Compound & System & Method & Remark & Segregation energy of the most favorable segregation site, with respect to an interstitial site in bulk WSi$_2$ (negative for binding) [eV] \\
\hline
interstitial N at the coincidence interface of tetragonal WSi2(110) with N-terminated TiN(111) & one solute atom per 0.71 nm², matched at 4:9 surface cells, rotated by 0.2°, TiN strained by 1.2% and 0.4% & r2SCAN & not checked against measurements; an idealized interface, with no sites tried inside the TiN & -3.75 \\